{"compound": "AlInPd6", "space_group": "P4/mmm", "method": "r²SCAN", "states at the Fermi level per eV per atom of its element (Pd 4d)": 0.77, "states at the Fermi level per eV per atom of its element (In 5s)": 0.19, "states at the Fermi level per eV per atom of its element (In 5p)": 0.15, "states at the Fermi level per eV per atom of its element (Al 3p)": 0.14}